First-principles data

MS0 run on monoclinic BaCu4P2 (C2/m), (110) facet, 3.8 Å thin film finished: D(E) averaged from about 0.2 eV below to about 0.2 eV above EF = 0.230 states/eV per atom
HSE06 run on tetragonal LaNPRh (P4/nmm), (100) facet, 7.8 Å thin film finished: D(E) averaged from about 0.2 eV below to about 0.2 eV above EF = 0.315 states/eV per atom